Computed values

| crystal | space group | case | method | remark | result |
|---|---|---|---|---|---|
| H$_{3}$PO$_{4}$-facilitated splitting of the Si–N linkage of Si(NH$_{2}$)(OH)$_{2}$-N(SiH$_{3}$)$_{2}$ (a molecular model of silicon nitride) by water in aqueous media | - | 3 further explicit waters, etchant at 1 mol/L, associative path | ωB97M-V/C-PCM//B3LYP-D4 | this method missed its lab check | free energy of the pre-reaction complex with respect to the isolated reactants at 25 °C -4.8 kJ mol⁻¹; ΔG$_{TS1}$ relative to the sum of the isolated reactants (Si–O bond making, T = 25 °C) 26.5 kJ mol⁻¹; relative free energy ΔG of the adduct IM1 at 25 °C (separated reactants taken as zero) 13.6 kJ mol⁻¹; Gibbs free energy of the second intermediate (adduct) relative to the separated reactants at 25 °C 6.0 kJ mol⁻¹; G$_{rel}$ of the 3rd TS (H transfer, T = 25 °C, zero at separated reactants) 10.0 kJ mol⁻¹; relative Gibbs energy of intermediate 3 (adduct, 25 °C, separated reactants = 0) -3.1 kJ mol⁻¹ |
| α-quartz SiO2 | P3221 | vanadium (V, which isn't a vacancy) on Si's site, charge 0, spin 1/2, about C2 symmetry, nucleus: V with 4 O at 1.76 to 1.77 Å, part of the defect and with the most spin | PBEsol on HSE06 geometries | transition-metal guests' couplings missed their lab check; the orbital term is left out, and may be large | A$_{dip}$(⁵¹V) (A$_{∥}$ = A$_{iso}$ + 2A_dip) -86.0 MHz |
| SrTiO$_{3}$ in the perovskite structure with 1 La and 1 Al substituting for Sr and Ti, respectively, per 4 f.u. | - | lowest arrangement found, (110) film clamped to the lattice of SrRuO3, space group P1, pseudocubic axes a ≤ b | PBEsol | the same calculation in r2SCAN+rVV10 missed its lab check; functionals disagree on how polar it is; for one orientation of the dopants; the cell is polar, so this may be a frozen ferroelectric's response; r2SCAN+rVV10 missed a lab check of how strain shifts anatase's soft mode; omits the quantum motion that keeps real SrTiO3 non-polar | soft TO mode frequency for E ∥ a 83 1/cm; soft-mode frequency (E ∥ b) 97 1/cm; wavenumber of the soft transverse optical phonon polarised along c 134 1/cm; soft-mode fraction of the ionic dielectric constant along a 0.40; soft-mode fraction of the ionic dielectric tensor component ε$_{ion}$,bb 0.16; c-axis soft-mode contribution normalized to the c-axis ionic dielectric constant 0.28 |
| bare W(110) slab | - | reaction HfCp(NMe2)3 → C11H22HfN3* + H* (by C-H scission; HfCp(NMe2)3 = (cyclopentadienyl)tris(dimethylamido)hafnium) at a full inhibitor layer of aniline (bound by aniline → C6H6N* + ½ H2; 2.0 per nm²), less one molecule per cell,, 1.48 nm² cell | r²SCAN+rVV10 | an unconfirmed saddle | length of the reacting C–H bond in the transition-state structure 1.57 Å; length of the reacting H–W bond in the transition-state structure 1.85 Å; length of the reacting C–W bond in the transition-state structure 3.49 Å |
| PtIn$_{2}$ | Fm$\bar{3}$m, #225 | - | RPBE + Boltzmann transport with electron-phonon scattering | the same calculation in r2SCAN missed its lab check on Hall coefficients for a constant mean free path | normal Hall coefficient at 295 K (low field, negative for n-type conduction) 1.71 ×10⁻¹⁰ m³/C; Hall mobility limited by electron-phonon scattering at T = 295 K 24 cm²/Vs |
| gaseous Bi(OH) | - | name: hydroxobismuth | ωB97M-V//ωB97X-D3(BJ) | - | ΔE$_{relax}$ (cation, neutral geometry → cation geometry) -0.10 eV; energy change on structural relaxation of the anion after vertical electron attachment -0.08 eV |
| Cu(111) (clean surface) | - | S atom (bonded to H and C, and to Cu of the surface) of intact adsorbed MeSH, coverage 1.14 per nm² | RPBE ΔSCF on r²SCAN+rVV10 geometries | its lab check passed, but had no case like this | E$_{B}$(S 2p3/2) (E$_{F}$ = 0, calibrated to one experimental line) 163.76 eV |
| Si$_{22}$C$_{22}$O$_{33}$H$_{66}$ model of organosilicate glass (SiCOH) with a methyl-to-silicon ratio of 1 | - | reaction Si-O + HF → Si-F + H-O of one molecule with one Si-O bond, at one 1.63 Å bond picked as typical, with the attacked Si bonded to 3 O and 1 C, and the leaving O to 2 Si at an angle of 133° to the bond | rev-vdW-DF2 on r²SCAN+rVV10 geometries | the same calculation in r2SCAN+rVV10 missed its lab check on reaction energies; the glass is a bond-switching model | Δ$_{r}$E relative to the infinitely separated molecule and glass, negative if exoergic -0.31 eV |